Calculated properties

amorphous GaZnO_x (Ga/Zn = 1/1), O atom (bonded to 1 Ga and 2 Zn; 3.81 Å from the defect) at interstitial H (charge -1; as a hydroxyl; nearest metals Zn at 2.4 Å, Ga at 2.4 Å, Zn at 2.4 Å, Zn at 2.6 Å and Ga at 3.2 Å) | LAK on r2SCAN geometries (remark: such values missed their lab check; a learned potential made the glass; metals trap two of the electrons; includes a lasting rearrangement of the glass; the sign means little, as η is near 1) | ¹⁷O quadrupolar coupling constant C_Q: 4.92 MHz
sphalerite (ZnS), nickel dopant on a zinc site (Ni_Zn) | DD-RSH-CAM (remark: this method missed its lab check) | most positive stable charge state: 0.00 e | minimum stable charge q_min: -1 e
Ti–O bond cleavage in the titanium silicate cluster model TiF3–OSi(OH)3 by aqueous H2O2 with the reagent's O–O bond left intact, 1 M etchant, 3 more waters treated explicitly, bond from the metal to the incoming group forms first | ωB97M-V/SMD//B3LYP-D4 (remark: this method missed its lab check; includes the metal's uptake of water; the metal may hold too few waters; forms with a further bridge, which can be much lower, were left out) | G(TS5, Ti–O cleavage) − G(separated reactants) at 25 °C: -10.8 kJ/mol | Gibbs free energy change from the separated reactants to the product complex at 25 °C: -33.6 kJ/mol
clean (101)-oriented anatase-type TiO2 surface, C atom (bonded to 2 H and 2 C; one of 2 alike) of intact adsorbed BuSH, coverage 0.86 × 10¹⁴ cm⁻² | r2SCAN+rVV10 | carbon–hydrogen bond length: 1.10 Å | smallest bond length d(C–C): 1.52 Å | d_max(C–C): 1.53 Å | height above the topmost non-hydrogen atom of the adsorbate-free surface: 2.2 Å
reaction [TiO(H2O)5]²⁺ + C2H6O2 ⇌ [TiO(C2H6O2)(H2O)3]²⁺ + 2 H2O in aqueous solution, ligand, in any protonation state: ethylene glycol | LC-ωPBE-D3(BJ)/SMD//B3LYP-D4 with no outer waters (remark: not checked against measurements, and ωB97M-V/SMD's mean absolute error on binding constants is 9.3 log units) | log_10 K (25 °C): 1.8
tetragonal SrTiO3 [I4/mcm], cobalt dopant on a titanium site (Co_Ti), charge 0, spin 1/2, about C1 symmetry, nucleus: O with 1 Ti at 1.93 Å, 1 Co at 1.94 Å and 4 Sr at 2.66 to 2.78 Å, 1.94 Å from the atom with the most spin | HSE06 hybrid DFT (remark: some of the distortion may be the host's own) | isotropic ¹⁷O HFCC: -3.35 MHz | anisotropic ¹⁷O hyperfine coupling constant b (A∥ = a + 2b): -4.88 MHz | ¹⁷O CQ: -5.13 MHz | nuclear quadrupole coupling asymmetry η: 0.14 | spin density integrated over the atom's Voronoi cell: 0.005 electrons | atomic p spin population ρp (PAW sphere): 0.002 electrons
gas-phase oxidative addition Rh(EtCp) + HF → RhH(EtCp)F | ωB97M-V//ωB97X-D3(BJ) (remark: this method missed its lab check on activation energies) | enthalpy of activation at 298 K (triplet pathway, from separated reactants): 46.1 kJ/mol
diffusion of the B interstitial or interstitialcy along the Σ19 (331)[1-10] symmetric tilt grain boundary in diamond-cubic Si, charge 0 | r2SCAN meta-GGA (remark: not checked against measurements; a filled level lies in the conduction band, so the defect's own charge may not be the cell's) | lowest-direction migration energy relative to bulk: 0.77 eV | migration barrier in the easiest direction minus the bulk's, plus the segregation energy: -0.25 eV
hexagonal La2O3, silver dopant on a lanthanum site (Ag_La) | HSE06 hybrid DFT (remark: less sure for a partly filled d or f shell; r2SCAN misplaces the host's 4f levels; a lower state may be missing; the host's gap may be too narrow) | charge-state transition level (2−/4−) referenced to the VBM: 4.57 eV | charge-state transition level (2−/4−) under the CBM: 0.66 eV
dissociation of adsorbed H2 into 2 H adatoms on Mo(110) with PF3 preadsorbed at 3.6 nm⁻², 1.12 nm² of surface per periodic cell | harmonic transition-state theory on RPBE//rev-vdW-DF2 (remark: any barrier to entering the layer is left out) | log10 of the reactive sticking probability at 300 °C, assuming no blocking by the layer: -0.9
single Au adatom at a close-packed step of fcc Co(100) | r2SCAN+rVV10 (remark: this method missed its lab check on metal adatoms) | adatom binding energy at the foot of the step, relative to the free atom (negative if bound): -4.195 eV
single Pt adatom at a step running parallel to the close-packed rows of Pt(100) | transition-state theory on RPBE with r2SCAN+rVV10's prefactor (remark: the same calculation in r2SCAN+rVV10 missed its lab check on barriers) | hopping rate per path for step descent at 25 °C: 3.3e-05 s⁻¹ | hopping rate per path for step descent at 100 °C: 0.080 s⁻¹ | hopping rate per path for step descent at 250 °C: 580 s⁻¹ | hopping rate per path for step descent at 400 °C: 80000 s⁻¹
B on Si's site near the interface of pseudomorphic Si0.75Ge0.25 on Si(001), distance from interface 1 into the Si: 3.4 Å | HISS (remark: one site in one model; shallow levels aren't counted) | sole stable charge state within the Si0.75Ge0.25 band gap: -1 e
non-crystalline In–Ga–Zn oxide with [In]:[Ga]:[Zn] = 4:1:1, O atom (bonded to 2 In and 1 Ga; 3.64 Å from the defect) at an O vacancy with one H 2.5 Å away (charge -1; as H on metal; the missing O was bonded to 4 In; the metals nearest to the vacant site are In at 1.9 Å, In at 2.0 Å, In at 2.0 Å, In at 2.4 Å and In at 3.7 Å) | LAK on r2SCAN geometries (remark: such values missed their lab check; a learned potential made the glass; the structure isn't a minimum in HSE06; it may ionize in a larger cell; metals trap two of the electrons, and in HSE06 such forms are almost never as stable as charge +1; includes a lasting rearrangement of the glass) | ¹⁷O quadrupolar coupling constant C_Q: 4.77 MHz
Al3 Sc1 [Pm-3m], Ag randomly substituted for Al, concentration 16% on the aluminum sublattice, 12.0 per 100 sites overall | DFT (PBEsol) | r.m.s. atomic displacement √⟨u²⟩ relative to the lattice sites: 0.05 Å | largest principal strain against the equal-volume perfect lattice in any cell, good to 2 points: 0.2 %
F-covered α-cristobalite SiO2(101), 4.9 F per nm², etch step (*O)SiF3 + Cl(g) → *O• + SiClF3(g) (Cl• breaking the last Si-O back bond, from the Si side; once the site has reacted with 2 HF), simulation cell with a 1.63 nm² cross-section parallel to the surface | HSE06-D3(BJ)//r2SCAN+rVV10 with a CCSD(T) cluster correction (remark: this method missed its lab check on barriers; semilocal DFT tends to lower or remove radicals' barriers; without the halogen atom's spin-orbit coupling) | saddle-point energy relative to the separated reactants: 1.89 eV
loss of one N(CH3)2 ligand from Al(N(CH3)2)2(Cp)* to give Al(N(CH3)2)(Cp)* and N(CH3)2* on the Al/Ru termination of RuAl(110) | harmonic transition-state theory on optB88-vdW//rev-vdW-DF2 (remark: the same calculation in rev-vdW-DF2 missed its lab check on barriers; an adsorbate's ring lies on the surface, and has nearly left its metal) | log10 k_fwd (s⁻¹) at 200 °C: 0.6 | log10 k_fwd (s⁻¹) at 300 °C: 2.8 | log10 k_fwd (s⁻¹) at 400 °C: 4.4 | log10 of the backward rate constant in site⁻¹ s⁻¹ at 300 °C and unit coverages: 6.8
ferroelectric orthorhombic HfO2, carbon dopant on an oxygen site paired with a scandium dopant on a hafnium site (C_O–Sc_Hf), charge state 0, total spin 1/2, O site with CN = 3 (avg. O–Hf 2.10 Å), point group ≈ C1 | r2SCAN on HSE06 geometries (remark: this charge is never the stable one; the electron may be partly the host's own) | spin population summed over all C atoms: 0.61 electrons | spin population summed over all Hf atoms: 0.13 electrons | spin population summed over all O atoms: 0.24 electrons | spin population summed over all Sc atoms: 0.01 electrons
added nitrogen atom in amorphous W2C, in one cell, at the highest saddle of the easiest endless path, with nearby atoms W 2.04, W 2.05, W 2.07, W 2.32, W 2.37, W 2.56 Å away, without zero-point energy | PBEsol on rescaled r2SCAN geometries (remark: not checked against measurements; for H in metallic glasses such barriers are mostly above the measured ones; a learned potential made the glass) | activation energy for permeation per atom relative to N2 gas: 1.33 eV
O migration at W(110) (toward the bulk), weakest-bound atom of a 10.5 atoms/nm² O adlayer (6 per supercell), from its preferred adsorption site to its preferred subsurface site in the top 2.15 Å, others still adsorbed | BEEF-vdW + harmonic transition-state theory on rescaled rev-vdW-DF2 geometries and vibrations (remark: not checked against measurements; rough, as the saddle is mainly a motion of other atoms; the saddle leads to a state with another adatom moved) | log10 k (k in s⁻¹) at 200 °C: -27.9 | log10 k (k in s⁻¹) at 300 °C: -20.8 | log10 k (k in s⁻¹) at 400 °C: -15.7
Si2 Zr1 [Cmcm], off-center O on the Si site, Si 4c site with nearest-neighbor Si at 2.39 Å | DFT (PBEsol) (remark: not checked against measurements) | defect formation energy relative to the lowest-energy O site at the Si-rich limit where a native defect becomes spontaneous: 1.44 eV
β-Si3N4 (0001) covered by 6.0 F and 6.0 NH per square nanometre, C atom (bonded to 3 H and Al; one of 2 alike) of intact adsorbed AlMe2(OiPr), coverage 0.67 × 10¹⁴ cm⁻² | PBEsol ΔSCF on r2SCAN+rVV10 geometries (remark: not checked against measurements; at best metastable, as a reacted form is lower) | C 1s CLS (reference: C bonded to 3 H and Al in AlMe2(OiPr) gas): -1.23 eV
Ga1 N1 [P6_3mc], N-site F at a full basal ⟨a⟩ screw dislocation, Burgers vector 1/3⟨11-20⟩, line along ⟨11-20⟩, core structure: shuffle set, in the middle of a six-membered ring, one defect per 12.7 Å of line | r2SCAN meta-GGA (remark: this method missed its lab check in Si) | binding energy to the dislocation (positive = attractive) at a Fermi level 0.16 eV above the VBM: 1.40 eV | binding energy to the dislocation (positive = attractive) at a Fermi level 2.15 eV above the VBM: 2.62 eV
an O vacancy near the interface of amorphous La2O3 on amorphous HfO2, 5.7 Å into the amorphous La2O3 from interface 1, at a site bonded to 4 La, Fermi level at the VBM of amorphous La2O3, against O2 molecules | HSE06 hybrid DFT (remark: one site in one model; a nearby site is lower; a lower state of another sort isn't counted; not converged with the cell's size; not checked against measurements) | defect formation energy in charge state +1: 2.15 eV
atomic Si adsorbate on the Al-terminated Al3Ti (110) facet, 1.4 Si/nm², most stable site | rev-vdW-DF2 (remark: metastable, as a structure with a displaced host atom lies lower) | lowest of the three vibrational frequencies of Si (host atoms fixed): 100 cm⁻¹ | vibrational wavenumber of Si in the frozen host (intermediate mode of three): 216 cm⁻¹ | Si local vibrational mode (LVM) frequency, highest of three, host frozen: 257 cm⁻¹
otherwise adsorbate-free AlN(10-10), reaction Zn(C2H5)2(g) + NH2* → NH(ZnC2H5)* + C2H6(g) (exchange with a surface group; the two bonds swap partners) at a surface Al atom, H on an adjacent N atom, 1.23 nm² surface cell | r2SCAN+rVV10 (remark: not checked against measurements; a barrierless path may exist; a higher saddle may lie on the way; a lower path may exist; the saddle covers only a later part of the step) | activation barrier from the start of the path: 0.99 eV | saddle-point energy relative to the reactant asymptote: -1.99 eV | overall barrier for reaction and desorption, taken as the largest uphill energy difference from any earlier to any later state: 1.14 eV
Ge1 Hf1 Os1 [P-62m] | TASK (remark: not checked against measurements; the lattice has imaginary phonons at 295 K in one or more functionals) | ballistic conductance per unit area across the (0001) plane: 0.753 ×10¹⁵ S/m² | ballistic conductance per unit area across the (10-10) plane: 0.230 ×10¹⁵ S/m² | ballistic conductance per unit area across the (11-20) plane: 0.229 ×10¹⁵ S/m² | ballistic conductance per unit area across the (10-11) plane: 0.654 ×10¹⁵ S/m² | ballistic conductance per area, mean over all planes: 0.464 ×10¹⁵ S/m²
amorphous GaZnO_x (Ga/Zn = 1/2), O atom (bonded to 1 Ga and 2 Zn; 3.93 Å from the defect) at interstitial H (charge +1; as a hydroxyl; nearest metals Zn at 2.3 Å, Zn at 2.4 Å, Ga at 2.5 Å, Zn at 2.5 Å and Zn at 2.5 Å) | r2SCAN meta-GGA (remark: such values missed their lab check; a learned potential made the glass) | ¹⁷O quadrupolar coupling constant C_Q: -4.20 MHz | asymmetry parameter of the nuclear quadrupole interaction: 0.84
perovskite-type KNbO3, (111)-oriented film, biaxial strain 0%, space group Cm (No. 8), pc axes with a ≤ b ≤ c, single domain, 0 K, strain-clamped | DFT (PBEsol) (remark: the same calculation in r2SCAN+rVV10 missed its lab check; functionals give different space groups; the cell is polar, so this may be a frozen ferroelectric's response; r2SCAN+rVV10 missed a lab check of how strain shifts anatase's soft mode) | through-thickness polarization induced by a 1 MV/cm field (polarity with the stronger response): 4.99 μC cm⁻² | stored energy density U (E = 1 MV/cm, out of plane, softer polarity): 2.59 J/cm³
ordered Ge0.25Si0.75 [P-4m2], copper dopant on a silicon site (Cu_Si), at the 2g position of the ordered alloy, a site surrounded by 2 Si and 2 Ge atoms at 2.38 Å on average | HSE06 hybrid DFT (remark: this method missed its lab check on levels) | emission linewidth at 300 K for hole capture by the -1 charge state: 0.17 eV
zircon-type ZrSiO4, fluorine dopant on an oxygen site paired with a vacant silicon site (F_O–Va_Si), most favourable atomic arrangement for each defect charge | r2SCAN meta-GGA (remark: not checked against measurements) | relaxation volume in charge state 0: 2.7 Å^3
gas-phase ligand exchange Mo(CH2CHCH2)Cp(CO)2 + Al(CH3)3 → Mo(CH3)Cp(CO)2 + Al(CH2CHCH2)(CH3)2 | r2SCAN-D4 on a saddle from the learned potential OrbMol-v2 (remark: not checked against measurements; DFT didn't confirm this saddle) | electronic energy of the transition state for step 1 of 2 on the singlet pathway relative to the separated reactants: 119.3 kJ/mol